Calculated properties

Task: estimate the HSE06 ΔSCF on r²SCAN+rVV10 geometries result for a surface Ge atom (bonded to H and 2 Ge, and to C of the adsorbate; 0.1 Å above the adsorbate-free surface's top heavy atom) beside reacted GaMe3 (split into C2H6Ga (on Ge) and CH3 (on Ge)) on Ge(100)-(2×1), with one H on each dimer atom (coverage 0.78 per nm²) (remark: its lab check passed, but had no case like this; a 3p hole stands in for the 3d one; other products may be lower).
Answer: Ge 3d5/2 BE (vs. E_vac of the adsorbate-free surface, one-point calibration to experiment) 34.12 eV and Ge 3d5/2 relative binding energy (substrate line set to zero) 0.42 eV